With r²SCAN+rVV10, we obtain for KAuH3 (Cmmm, no. 65) a G of 11 GPa and an E-modulus of 29 GPa.
With r²SCAN+U+rVV10, we obtain for PtVF8 (Pmna, no. 53) a G of 26 GPa and an E-modulus of 64 GPa.
Calculations on ZrIBr (R3m, no. 160) with r2SCAN yield a G of 15 GPa and an E-modulus of 37 GPa.
Calculations on Ca2ZrSnN4 (R-3m, no. 166) with r²SCAN+rVV10 yield a G of 120 GPa and an E-modulus of 292 GPa.
Calculations on CeV4O12 (P4/nbm, no. 125) with r2SCAN yield a G of 24 GPa and an E-modulus of 53 GPa.
Calculations on 2H-LiNbSe2 with r²SCAN+rVV10 yield a G of 53 GPa and an E-modulus of 129 GPa.
Calculations on TbBiV2W2O12 (P2_1, no. 4) with r²SCAN+U yield a G of 66 GPa and an E-modulus of 173 GPa.
With r²SCAN+rVV10, we obtain for HgCd3Te4 (P-43m, no. 215) a G of 13 GPa and an E-modulus of 37 GPa.
Calculations on TbMoN3 (I4_1, no. 80) with r2SCAN yield a G of 70 GPa and an E-modulus of 182 GPa.
Calculations on Ti2BeB3 (P6/mmm) with r2SCAN yield a G of 225 GPa and an E-modulus of 504 GPa.
With r2SCAN, we obtain for MoOs6 (P6_3/m, no. 176) a G of 249 GPa and an E-modulus of 618 GPa.
Calculations on LiDy4MgHfTaO12 (P-1, no. 2) with r²SCAN+rVV10 yield a G of 76 GPa and an E-modulus of 195 GPa.
With r2SCAN, we obtain for Nd2Dy2Bi2O8BrCl (P4mm) a G of 35 GPa and an E-modulus of 88 GPa.
Calculations on Rb2SnTe4 (P2_1/c, no. 14) with r²SCAN+rVV10 yield a G of 3 GPa and an E-modulus of 10 GPa.
With r2SCAN, we obtain for Mg4Ga2SiB2 (P-6m2, no. 187) a G of 38 GPa and an E-modulus of 98 GPa.
With r2SCAN, we obtain for Cu5S2Cl3 (Cm, no. 8) a G of 15 GPa and an E-modulus of 42 GPa.
Calculations on Ta7Fe9Sb8 (F-43m) with r2SCAN yield a G of 91 GPa and an E-modulus of 232 GPa.
Calculations on Nb3SI7 (C2/m) with r²SCAN+D4 yield a G of 7 GPa and an E-modulus of 19 GPa.
Calculations on Nb6InSb (Pm-3, no. 200) with PBEsol yield a G of 51 GPa and an E-modulus of 138 GPa.
With r²SCAN+rVV10, we obtain for NaInCl2 (Cm, no. 8) a G of 7 GPa and an E-modulus of 19 GPa.
Calculations on Co2Mn5O8 (P2_1, no. 4) with r²SCAN+U yield a G of 22 GPa and an E-modulus of 61 GPa.
With r2SCAN, we obtain for ScRu2Ge2 (I4/mmm, no. 139) a G of 49 GPa and an E-modulus of 134 GPa.
Calculations on Cu8AlGe (P2_1, no. 4) with r2SCAN yield a G of 57 GPa and an E-modulus of 151 GPa.
With r²SCAN+U+rVV10, we obtain for Rb2CuScCl6 (Fm-3m) a G of 14 GPa and an E-modulus of 38 GPa.
With r2SCAN, we obtain for Mg2W3O8 (Cm, no. 8) a G of 61 GPa and an E-modulus of 162 GPa.
Calculations on Nb2MoSe (P4/nmm) with r2SCAN yield a G of 42 GPa and an E-modulus of 106 GPa.
Calculations on Ca2UO5 (P21/c) with PBEsol yield a G of 33 GPa and an E-modulus of 88 GPa.
With r²SCAN+rVV10, we obtain for BaAu2SiTe4 (I222, no. 23) a G of 10 GPa and an E-modulus of 26 GPa.
With r2SCAN, we obtain for Si13As9 (P2/m, no. 10) a G of 18 GPa and an E-modulus of 41 GPa.
Calculations on ZnIn3AsSe4 (R3m, no. 160) with r2SCAN yield a G of 17 GPa and an E-modulus of 42 GPa.
With LDA, we obtain for Ba8O7 (Fm-3m, no. 225) a G of 35 GPa and an E-modulus of 90 GPa.
Calculations on RbNbSe2 (P6_3/mmc, no. 194) with r²SCAN+rVV10 yield a G of 41 GPa and an E-modulus of 102 GPa.